Simulation summary

α-hafnium nitride bromide | hybrid DFT (HSE06) | computed band gap: 3.2 eV
Ba2TiO6Te (space group R3m, No. 160) | r2SCANh | computed band gap: 3.4 eV